First-principles data

| formula | symmetry | case | method | remark | density of states within about 0.2 eV of the Fermi level [states/eV per atom] |
|---|---|---|---|---|---|
| trigonal HfMoN2 | P-3m1 | - | rev-vdW-DF2 | doubtful | 0.270 |
| Ir2Si | P63/mmc | at 5 GPa | DFT (LDA) | - | 0.464 |
| trigonal Pt2SnTe6 | P-3m1 | -3% strain applied along the [1-100] axis | LDA (VWN) | - | 0.471 |
| rhombohedral Ag4GaLa2Pb | R-3m | - | PW91 | - | 0.298 |